Simulation summary

compound; space group; system; functional; result
skippenite (Bi2TeSe2); No. 166; Mo_Bi center; the study of a defect in HSE06 (with r2SCAN+rVV10's lattice and size correction); "HSE06 donor ionization energy 0.91 eV; HSE06 ionization energy of the deepest defect level, measured from the nearer band edge 0.25 eV"
intermetallic Zr2ReIn; No. 123; -; r²SCAN; calculated VBM–CBM gap 0.0 eV